Relaxed structures from a DFT study of interstitial Ru at the perfect screw dislocation in Si (Fd-3m)

They can include metastable forms and reference structures, such as a clean host or a free molecule. Learned potentials proposed many of the starting structures, and made any amorphous part.

The defect in the dipole's cell (RuSi576), relaxed in r2SCAN:
577
Lattice="20.3435 -18.8596 1.9249 19.8426 18.8596 -1.9245 0 0 15.3992" pbc="T T T"
Si 28.887 9.825 -0.934
Si 13.283 8.962 -0.699
Si 26.655 9.076 -0.72
Si 13.278 6.607 -0.63
Si 15.504 9.766 -0.562
Si 24.412 13.009 -0.57
Si 17.765 5.87 -0.464
Si 24.439 5.926 -0.521
Si 19.974 9.035 -0.496
Si 22.195 9.842 -0.532
Si 15.503 12.124 -0.54
Si 22.189 12.201 -0.487
Si 17.719 12.934 -0.458
Si 19.982 6.679 -0.448
Si 17.793 3.517 -0.32
Si 17.696 15.292 -0.336
Si 19.91 16.103 -0.302
Si 19.846 18.455 -0.057
Si 15.736 0.363 -0.027
Si 39.054 0.383 -0.004
Si 13.571 -0.452 0.052
Si 5.594 0.442 0.081
Si 28.812 0.534 0.273
Si 24.651 -3.503 0.391
Si 13.504 -2.809 0.365
Si 5.485 2.786 0.36
Si 26.873 -2.693 0.527
Si 34.523 3.612 0.476
Si 7.717 3.509 0.608
Si 11.305 -6.015 0.73
Si 11.318 -3.697 0.651
Si 7.71 5.884 0.702
Si 29.145 -6.667 0.827
Si 32.276 3.108 0.784
Si 30.002 6.704 0.893
Si 9.925 6.653 1.046
Si 9.925 9.018 0.963
Si 30.014 9.056 0.955
Si 9.052 -6.678 1.057
Si 31.36 -5.892 1.163
Si 31.347 -3.513 1.244
Si 27.757 6.015 1.198
Si 12.161 9.763 1.178
Si 12.204 2.677 1.35
Si 27.738 3.695 1.276
Si 14.409 5.841 1.342
Si 25.545 9.851 1.251
Si 25.544 12.216 1.307
Si 6.763 -2.663 1.381
Si 16.634 6.637 1.434
Si 23.324 6.706 1.414
Si 16.628 8.991 1.376
Si 23.318 9.063 1.378
Si 18.847 9.803 1.425
Si 14.372 12.935 1.354
Si 4.545 -3.488 1.499
Si 33.562 -2.737 1.46
Si 25.56 2.796 1.547
Si 14.425 3.484 1.492
Si 21.105 5.9 1.485
Si 18.839 12.159 1.46
Si 21.057 12.965 1.459
Si 10.286 -0.547 1.606
Si 18.916 2.732 1.639
Si 21.127 3.544 1.621
Si 21.03 15.319 1.593
Si 33.427 -0.355 1.698
Si 25.507 0.435 1.839
Si 23.342 -0.38 1.917
Si 2.194 0.415 1.902
Si 12.405 0.354 1.886
Si 18.991 0.383 1.905
Si 35.676 0.39 1.868
Si 16.784 -0.431 1.956
Si 6.676 -0.338 2.027
Si 19.16 -16.128 2.202
Si 21.369 -15.306 2.206
Si 21.284 -3.535 2.208
Si 16.834 -2.783 2.189
Si 21.345 -12.951 2.339
Si 19.096 -6.687 2.342
Si 21.313 -5.887 2.349
Si 14.621 -3.585 2.296
Si 23.495 -2.722 2.252
Si 35.657 2.727 2.285
Si 4.36 3.574 2.286
Si 16.9 -12.175 2.389
Si 23.564 -12.148 2.41
Si 16.888 -9.827 2.437
Si 23.565 -9.79 2.441
Si 19.108 -9.039 2.388
Si 14.632 -5.938 2.429
Si 14.671 -12.919 2.496
Si 25.791 -6.628 2.509
Si 10.154 -2.769 2.518
Si 12.41 -9.078 2.644
Si 25.785 -8.983 2.575
Si 12.415 -6.732 2.644
Si 28.041 -3.493 2.571
Si 28.028 -5.862 2.692
Si 8.813 2.869 2.655
Si 28.803 0.562 2.806
Si 31.08 3.541 2.768
Si 31.14 5.905 2.757
Si 8.71 0.563 2.932
Si 28.886 9.847 2.93
Si 7.933 -5.861 3.047
Si 11.058 5.848 3.039
Si 32.506 -6.743 3.085
Si 28.845 2.866 3.14
Si 7.945 -3.493 3.16
Si 30.25 -2.767 3.199
Si 11.061 3.483 3.182
Si 13.283 6.633 3.224
Si 26.655 6.725 3.18
Si 13.277 8.995 3.152
Si 26.658 9.081 3.161
Si 24.435 5.933 3.341
Si 19.971 9.029 3.349
Si 15.504 9.777 3.274
Si 22.192 9.835 3.315
Si 15.497 12.133 3.285
Si 24.409 12.998 3.269
Si 34.696 -3.555 3.382
Si 17.759 5.862 3.383
Si 19.977 6.673 3.397
Si 22.188 12.193 3.359
Si 17.715 12.939 3.386
Si 36.916 -2.771 3.521
Si 3.395 -2.72 3.479
Si 15.564 2.696 3.474
Si 17.781 3.507 3.526
Si 24.451 3.578 3.47
Si 17.693 15.297 3.507
Si 19.906 16.105 3.548
Si 22.243 2.767 3.569
Si 36.861 -0.413 3.743
Si 26.77 -0.341 3.712
Si 3.242 -0.38 3.814
Si 15.608 0.355 3.831
Si 22.295 0.416 3.831
Si 32.486 0.387 3.804
Si 39.074 0.39 3.818
Si 19.833 18.456 3.809
Si 13.382 -0.458 3.934
Si 20.105 -0.402 3.859
Si 5.406 0.436 3.897
Si 22.494 -16.095 4.105
Si 17.954 -3.566 4.13
Si 20.166 -2.753 4.105
Si 30.384 -0.546 4.119
Si 18.034 -15.336 4.156
Si 24.638 -3.487 4.239
Si 13.491 -2.801 4.215
Si 5.473 2.794 4.21
Si 18.009 -12.978 4.288
Si 24.686 -12.932 4.337
Si 20.229 -12.175 4.275
Si 20.224 -9.818 4.314
Si 15.757 -6.716 4.343
Si 22.44 -6.657 4.299
Si 17.977 -5.919 4.262
Si 34.518 3.496 4.281
Si 15.759 -9.069 4.38
Si 22.446 -9.016 4.353
Si 24.663 -5.85 4.391
Si 26.857 -2.668 4.352
Si 13.537 -12.202 4.474
Si 26.909 -12.151 4.505
Si 13.535 -9.857 4.531
Si 26.91 -9.796 4.516
Si 11.258 -3.52 4.466
Si 32.303 2.679 4.493
Si 7.657 3.684 4.494
Si 11.264 -5.893 4.569
Si 7.667 6.002 4.568
Si 29.147 -6.687 4.681
Si 30.009 6.682 4.743
Si 29.139 -9.045 4.758
Si 9.927 9.02 4.814
Si 30.013 9.041 4.799
Si 9.046 -6.653 4.92
Si 9.92 6.663 4.891
Si 31.399 -6.023 4.998
Si 31.412 -3.702 5.063
Si 27.795 5.895 5.059
Si 12.157 9.769 5.055
Si 25.528 9.876 5.103
Si 6.772 -2.695 5.202
Si 12.213 2.648 5.228
Si 27.782 3.519 5.177
Si 14.408 5.829 5.188
Si 16.627 8.993 5.217
Si 23.311 9.066 5.23
Si 25.528 12.229 5.163
Si 14.389 12.883 5.21
Si 4.551 -3.504 5.336
Si 33.598 -2.809 5.33
Si 14.433 3.467 5.345
Si 21.096 5.905 5.335
Si 16.632 6.635 5.28
Si 23.313 6.71 5.268
Si 18.849 9.801 5.271
Si 18.843 12.158 5.302
Si 21.063 12.968 5.305
Si 25.561 2.786 5.405
Si 21.041 15.325 5.436
Si 8.69 0.532 5.452
Si 18.907 2.734 5.487
Si 21.117 3.55 5.469
Si 33.663 -0.446 5.622
Si 6.572 -0.372 5.732
Si 18.971 0.383 5.732
Si 25.688 0.44 5.66
Si 35.827 0.367 5.74
Si 16.78 -0.434 5.76
Si 23.464 -0.375 5.76
Si 2.197 0.413 5.797
Si 12.301 0.324 5.88
Si 19.169 -16.121 6.035
Si 16.826 -2.783 6.03
Si 21.38 -15.313 6.053
Si 14.615 -3.589 6.142
Si 21.29 -3.531 6.063
Si 23.506 -2.718 6.111
Si 35.677 2.703 6.13
Si 4.36 3.573 6.141
Si 21.354 -12.957 6.187
Si 16.883 -12.207 6.24
Si 19.101 -9.048 6.24
Si 19.094 -6.692 6.197
Si 21.314 -5.887 6.202
Si 14.66 -13.006 6.348
Si 23.573 -12.155 6.26
Si 16.878 -9.85 6.288
Si 23.566 -9.799 6.291
Si 14.631 -5.942 6.272
Si 25.793 -9.017 6.419
Si 25.786 -6.655 6.353
Si 28.008 -3.505 6.392
Si 8.819 2.753 6.362
Si 12.402 -9.07 6.473
Si 12.406 -6.717 6.451
Si 28.011 -5.872 6.535
Si 10.162 -2.879 6.513
Si 31.125 3.483 6.508
Si 30.358 -0.582 6.636
Si 31.135 5.855 6.596
Si 10.266 -0.574 6.785
Si 28.886 9.824 6.777
Si 7.915 -5.856 6.91
Si 30.258 -2.891 6.906
Si 11.04 5.842 6.882
Si 32.502 -6.738 6.982
Si 7.914 -3.492 7.041
Si 11.028 3.476 7.005
Si 26.651 6.729 6.985
Si 13.283 8.958 6.998
Si 26.652 9.078 6.985
Si 28.909 2.761 7.107
Si 13.278 6.604 7.068
Si 15.507 9.753 7.128
Si 15.512 12.104 7.143
Si 24.409 13.01 7.131
Si 34.727 -3.633 7.229
Si 17.762 5.875 7.236
Si 24.436 5.927 7.183
Si 19.971 9.038 7.203
Si 22.192 9.844 7.169
Si 22.186 12.202 7.213
Si 17.726 12.92 7.237
Si 3.415 -2.722 7.32
Si 15.581 2.705 7.334
Si 24.442 3.572 7.322
Si 19.981 6.681 7.252
Si 36.926 -2.799 7.381
Si 22.233 2.765 7.413
Si 17.792 3.521 7.381
Si 17.711 15.274 7.357
Si 19.918 16.097 7.394
Si 32.401 0.316 7.5
Si 36.888 -0.448 7.638
Si 22.289 0.411 7.637
Si 19.862 18.449 7.636
Si 3.374 -0.378 7.672
Si 20.083 -0.405 7.686
Si 26.664 -0.375 7.704
Si 15.736 0.364 7.674
Si 39.072 0.38 7.691
Si 13.571 -0.45 7.753
Si 5.596 0.441 7.778
Si 22.494 -16.094 7.963
Si 18.043 -15.339 7.996
Si 17.944 -3.565 7.976
Si 20.156 -2.755 7.951
Si 28.784 0.529 7.979
Si 18.013 -12.985 8.136
Si 20.231 -12.179 8.12
Si 22.438 -6.665 8.149
Si 17.966 -5.921 8.112
Si 24.645 -3.508 8.091
Si 13.504 -2.808 8.066
Si 5.484 2.784 8.06
Si 34.518 3.461 8.122
Si 24.688 -12.932 8.197
Si 20.223 -9.824 8.162
Si 15.751 -9.08 8.229
Si 22.444 -9.021 8.2
Si 15.746 -6.723 8.193
Si 24.66 -5.866 8.238
Si 26.865 -2.701 8.227
Si 13.524 -12.229 8.315
Si 32.305 2.624 8.271
Si 7.716 3.507 8.309
Si 26.903 -12.133 8.404
Si 13.523 -9.862 8.37
Si 26.906 -9.784 8.394
Si 11.303 -6.011 8.435
Si 11.317 -3.694 8.354
Si 7.708 5.88 8.402
Si 29.14 -6.682 8.526
Si 29.141 -9.044 8.61
Si 30.018 6.662 8.592
Si 30.022 9.026 8.649
Si 9.923 6.647 8.747
Si 9.922 9.009 8.663
Si 9.052 -6.677 8.763
Si 31.356 -5.922 8.861
Si 31.352 -3.553 8.943
Si 27.763 6.003 8.896
Si 12.159 9.749 8.879
Si 27.754 3.683 8.98
Si 14.408 5.843 9.042
Si 25.543 9.851 8.955
Si 25.542 12.216 9.008
Si 33.605 -2.89 9.147
Si 6.76 -2.66 9.082
Si 12.203 2.678 9.05
Si 16.632 6.641 9.136
Si 23.323 6.707 9.117
Si 16.625 8.996 9.08
Si 23.316 9.064 9.079
Si 18.846 9.802 9.128
Si 14.391 12.868 9.054
Si 4.543 -3.487 9.2
Si 25.568 2.791 9.246
Si 14.424 3.485 9.192
Si 21.104 5.902 9.186
Si 18.838 12.157 9.164
Si 21.055 12.964 9.161
Si 10.284 -0.544 9.306
Si 18.916 2.734 9.342
Si 21.127 3.545 9.326
Si 21.029 15.318 9.296
Si 33.516 -0.57 9.362
Si 25.503 0.431 9.543
Si 23.337 -0.385 9.619
Si 35.712 0.314 9.564
Si 2.204 0.413 9.599
Si 12.404 0.356 9.586
Si 18.991 0.384 9.606
Si 16.783 -0.432 9.657
Si 6.674 -0.337 9.728
Si 19.169 -16.129 9.88
Si 21.375 -15.308 9.903
Si 21.28 -3.543 9.909
Si 16.833 -2.785 9.889
Si 21.346 -12.953 10.038
Si 19.088 -6.703 10.043
Si 21.307 -5.897 10.05
Si 14.62 -3.588 9.996
Si 23.49 -2.727 9.952
Si 35.688 2.652 9.958
Si 4.358 3.572 9.988
Si 16.878 -12.225 10.086
Si 23.564 -12.151 10.11
Si 16.873 -9.865 10.136
Si 23.563 -9.793 10.141
Si 19.095 -9.06 10.088
Si 14.631 -5.943 10.129
Si 14.655 -13.032 10.189
Si 25.787 -6.634 10.209
Si 10.151 -2.765 10.219
Si 12.411 -9.087 10.341
Si 25.783 -8.989 10.275
Si 12.415 -6.738 10.343
Si 28.036 -3.508 10.265
Si 31.137 3.47 10.323
Si 28.024 -5.874 10.39
Si 8.811 2.869 10.356
Si 28.803 0.551 10.492
Si 31.155 5.842 10.453
Si 8.708 0.564 10.633
Si 28.888 9.841 10.617
Si 7.929 -5.857 10.747
Si 11.057 5.848 10.741
Si 32.507 -6.763 10.787
Si 28.895 2.85 10.828
Si 7.943 -3.49 10.86
Si 30.249 -2.797 10.888
Si 11.06 3.482 10.883
Si 13.282 6.631 10.926
Si 26.665 6.715 10.881
Si 13.276 8.993 10.857
Si 26.662 9.074 10.859
Si 24.442 5.93 11.04
Si 15.504 9.772 10.99
Si 22.19 9.836 11.017
Si 15.498 12.127 11.012
Si 24.407 12.999 10.97
Si 34.734 -3.651 11.078
Si 17.757 5.865 11.085
Si 19.976 6.674 11.099
Si 19.969 9.03 11.052
Si 22.186 12.193 11.062
Si 17.716 12.933 11.096
Si 36.935 -2.815 11.22
Si 3.394 -2.72 11.181
Si 15.563 2.697 11.175
Si 17.779 3.51 11.227
Si 24.465 3.575 11.173
Si 17.695 15.289 11.223
Si 22.252 2.765 11.27
Si 19.905 16.102 11.254
Si 36.901 -0.463 11.435
Si 26.773 -0.346 11.412
Si 32.556 0.189 11.362
Si 3.241 -0.38 11.518
Si 15.607 0.356 11.531
Si 22.296 0.414 11.534
Si 39.095 0.374 11.514
Si 19.831 18.453 11.519
Si 13.381 -0.458 11.633
Si 20.105 -0.404 11.56
Si 5.405 0.436 11.6
Si 22.491 -16.098 11.805
Si 18.044 -15.357 11.843
Si 17.953 -3.57 11.829
Si 20.165 -2.756 11.805
Si 30.393 -0.574 11.775
Si 24.639 -3.491 11.937
Si 13.49 -2.801 11.913
Si 32.414 2.455 11.925
Si 5.471 2.794 11.912
Si 34.549 3.488 11.928
Si 18.001 -12.998 11.989
Si 24.684 -12.934 12.037
Si 20.222 -12.185 11.974
Si 20.218 -9.827 12.014
Si 15.755 -6.727 12.041
Si 22.437 -6.662 11.999
Si 17.974 -5.925 11.962
Si 26.859 -2.673 12.048
Si 15.755 -9.085 12.077
Si 22.441 -9.021 12.052
Si 24.66 -5.854 12.09
Si 13.535 -12.24 12.157
Si 26.907 -12.155 12.206
Si 13.535 -9.885 12.22
Si 26.907 -9.801 12.216
Si 11.257 -3.52 12.164
Si 7.656 3.685 12.196
Si 11.263 -5.894 12.264
Si 7.668 6.003 12.269
Si 29.142 -6.697 12.381
Si 30.017 6.681 12.423
Si 29.136 -9.053 12.459
Si 9.928 9.023 12.516
Si 30.013 9.038 12.482
Si 9.047 -6.658 12.611
Si 9.921 6.665 12.593
Si 31.394 -6.04 12.698
Si 31.407 -3.725 12.76
Si 27.811 5.884 12.759
Si 12.158 9.773 12.759
Si 25.53 9.873 12.799
Si 6.77 -2.694 12.903
Si 12.213 2.648 12.928
Si 27.831 3.506 12.881
Si 14.408 5.829 12.89
Si 16.627 8.994 12.929
Si 23.313 9.065 12.928
Si 25.53 12.227 12.86
Si 14.382 12.905 12.935
Si 4.55 -3.504 13.038
Si 33.621 -2.912 13
Si 14.432 3.467 13.046
Si 21.098 5.904 13.034
Si 16.632 6.636 12.986
Si 23.316 6.708 12.965
Si 18.848 9.801 12.977
Si 18.842 12.159 13.012
Si 21.062 12.969 13.009
Si 25.593 2.788 13.103
Si 21.039 15.325 13.142
Si 33.693 -0.576 13.236
Si 8.689 0.532 13.154
Si 18.909 2.733 13.184
Si 21.12 3.549 13.167
Si 6.57 -0.371 13.434
Si 35.828 0.319 13.4
Si 18.971 0.382 13.431
Si 25.699 0.441 13.361
Si 16.78 -0.434 13.459
Si 23.471 -0.374 13.461
Si 2.194 0.412 13.502
Si 12.301 0.324 13.58
Si 19.158 -16.138 13.737
Si 16.826 -2.783 13.728
Si 21.371 -15.318 13.756
Si 14.615 -3.59 13.839
Si 21.293 -3.531 13.762
Si 23.51 -2.717 13.81
Si 35.674 2.666 13.81
Si 4.357 3.573 13.842
Si 21.35 -12.961 13.886
Si 16.875 -12.219 13.939
Si 19.097 -9.053 13.939
Si 19.093 -6.695 13.896
Si 21.314 -5.888 13.901
Si 14.65 -13.015 14.047
Si 23.57 -12.157 13.96
Si 16.875 -9.858 13.988
Si 23.564 -9.801 13.99
Si 14.631 -5.943 13.968
Si 25.791 -9.018 14.118
Si 12.407 -6.721 14.142
Si 25.786 -6.656 14.052
Si 28.009 -3.505 14.089
Ru 33.226 2.33 14.11
Si 8.82 2.754 14.062
Si 12.403 -9.075 14.159
Si 28.01 -5.871 14.233
Si 10.163 -2.88 14.211
Si 30.369 -0.579 14.289
Si 31.117 3.595 14.304
Si 31.13 5.923 14.303
Si 10.266 -0.575 14.484
Si 7.916 -5.858 14.604
Si 30.256 -2.883 14.596
Si 11.041 5.844 14.583
Si 32.501 -6.733 14.689
Si 7.915 -3.494 14.738
Si 11.028 3.477 14.705
Si 26.654 6.727 14.677
Si 28.943 2.778 14.839
Si 34.706 -3.601 14.969
Si 3.413 -2.721 15.023
Si 32.441 0.312 15.019
Si 15.582 2.704 15.032
Si 24.449 3.571 15.012
Si 36.912 -2.782 15.086
Si 22.239 2.765 15.108
Si 22.292 0.412 15.334
Si 3.37 -0.378 15.376
Si 20.085 -0.404 15.384
Si 26.683 -0.365 15.406
Si 36.859 -0.425 15.35
Si 20.158 -2.753 15.649
Si 22.488 -16.094 15.666
Si 18.034 -15.349 15.714
Si 17.946 -3.561 15.674
Si 18.001 -12.987 15.84
Si 20.225 -12.185 15.819
Si 22.439 -6.664 15.848
Si 17.969 -5.915 15.81
Si 24.688 -12.93 15.897
Si 20.221 -9.826 15.862
Si 15.754 -9.069 15.926
Si 22.443 -9.022 15.899
Si 15.748 -6.714 15.89
Si 24.662 -5.863 15.937
Si 13.523 -12.199 16.007
Si 26.904 -12.129 16.104
Si 13.523 -9.841 16.063
Si 26.908 -9.778 16.093
Si 29.144 -9.032 16.31
